First-principles data

bare copper(111), reaction [C4H9S]* + HfI4 → I* + [C4H9S]HfI3 at a full inhibitor layer of butanethiol (bound by BuSH → C4H9S* + ½ H2; 6.1 per nm²), A = 1.48 nm², P = 10 Pa | transition-state theory on r²SCAN+rVV10 (remark: not checked against measurements; a higher saddle may lie on the way; a surface atom is drawn up, over an unknown barrier; an inhibitor lifts off the surface, over an unknown barrier; from a constrained structure, not a true saddle; includes a rearrangement of the surface; the top may be a constrained point on the way into the layer; with estimated vibrations) | log10(A / s⁻¹) for the reaction from the adsorbed state at 250 °C: 12.7 | common logarithm of the forward reaction rate coefficient (per second, from the adsorbed state) at 250 °C: -14.4